| Formula | Symmetry | Theory | Result |
|---|---|---|---|
| Pd<sub>2</sub>Pt<sub>7</sub> | P-31m | r2SCAN | sizes of spin moments (with spin-orbit coupling, Pd) 0.00 μB; sizes of spin moments (with spin-orbit coupling, Pt) 0.00 μB; net spin moment (with spin-orbit coupling) 0.00 μB per formula unit |
| Cl<sub>6</sub>CsUV | P312 | r2SCAN+U+rVV10 | sizes of spin moments (with spin-orbit coupling, U) 2.52 μB; sizes of spin moments (with spin-orbit coupling, V) 2.48 μB; net spin moment (with spin-orbit coupling) 0.13 μB per formula unit |
| CoCsNp<sub>2</sub>S<sub>4</sub> | Cmcm | r2SCAN | sizes of spin moments (with spin-orbit coupling, Co) 1.81 μB; sizes of spin moments (with spin-orbit coupling, Np) 3.46 μB |
| SbSc<sub>4</sub>Si | C2/c | r2SCAN | sizes of spin moments (with spin-orbit coupling, Sc) 0.35 μB; net spin moment (with spin-orbit coupling) 2.58 μB per formula unit |
| TlPu2Cl6 | C2/m | r2SCAN+U | sizes of spin moments (with spin-orbit coupling, Pu) 4.95 μB; net spin moment (with spin-orbit coupling) 10.71 μB per formula unit |
| BiIn<sub>2</sub>MnSe<sub>6</sub> | C2/c | r2SCAN+rVV10 | sizes of spin moments (with spin-orbit coupling, Mn) 3.92 μB; net spin moment (with spin-orbit coupling) 4.00 μB per formula unit |
| Cl<sub>4</sub>HgU | C2/c | r2SCAN+rVV10 | sizes of spin moments (with spin-orbit coupling, U) 1.75 μB; net spin moment (with spin-orbit coupling) 1.89 μB per formula unit |
| CuHgPuO5 | C2/c | r2SCAN+U | sizes of spin moments (with spin-orbit coupling, Cu) 0.67 μB; sizes of spin moments (with spin-orbit coupling, Pu) 1.67 μB; net spin moment (with spin-orbit coupling) 0.91 μB per formula unit |